According to DFT (r2SCAN), La4Sc3AlO12 (P21/c) has a cell volume per atom of 12.8 Å³ per atom.
According to DFT (r2SCAN), the (11-21) surface of RbZn2Sb2 (P-3m1) has a work function φ of 3.15 eV.
At the r2SCAN+DMFT at 600 K with a fixed double counting, paramagnetic, with an assumed rate for phonons level, cubic Fe₂Mn (Fd3̄m) (double counting: fixed, bands: r2scan, kelvin: 600) shows a ρ_DMFT(600 K) of 99 μΩ cm and a S (DMFT, 600 K) of -3 μV/K.
According to DFT (r2SCAN), tetragonal BeSbAs (P4₁2₁2) has a net spin moment of 0.00 μB per atom.